{"formula": "In3AsSe2S", "sg": "Cm", "xc": "r²SCAN+rVV10", "theoretical electronic band gap [eV]": 0.84}
{"formula": "K₂NaAlAs₂", "sg": "Ibam, #72", "xc": "r²SCAN+rVV10", "cell volume per atom [Å³/atom]": 26.6}
{"formula": "MnSn(BO3)2", "sg": "R-3", "xc": "r²SCAN+U", "Λ_50 (r2SCAN+U phonon BTE, 300 K) [nm]": 50.0, "4-phonon to total scattering rate ratio τ_4ph⁻¹/τ_tot⁻¹ for heat-carrying modes (phonon BTE, r2SCAN+U, 300 K) [%]": 4.5}
{"formula": "Ti₃PtC", "sg": "Cmcm, #63", "xc": "DFT-r2SCAN", "cell volume per atom [Å³/atom]": 14.1}